DFT results

Within r2SCAN meta-GGA, ZrMoN2 (R-3m) is found to have a DOS within ~0.2 eV of EF of 0.501 states/eV per atom and a ⟨vF⟩ of 4.893 10⁵ m/s. Within r2SCAN meta-GGA, MoRu8 (I4/mmm) is found to have a DOS within ~0.2 eV of EF of 1.053 states/eV per atom, a G_Hill of 173.2 GPa, an isotropic Young's modulus in the Voigt–Reuss–Hill (VRH) scheme of 441.1 GPa, a single-crystal elastic constant C11 of 597.9 GPa, a single-crystal elastic constant C12 of 123.5 GPa and a single-crystal elastic constant C13 of 251.6 GPa. Ir7Cd (Fm-3m, no. 225) (using the Ir7Ga cell parameters) was studied in vdW-DF-cx (remark: doubtful), where its DOS within ~0.2 eV of EF equals 0.760 states/eV per atom. Ni4Ru3Al (Pmmm, no. 47) (-1.5% (001) biaxial strain) was studied in r2SCAN meta-GGA, where its DOS within ~0.2 eV of EF equals 1.082 states/eV per atom, its strain energy equals 5.572 meV/atom and its mean in-plane stress (negative in compression) equals -5.053 GPa.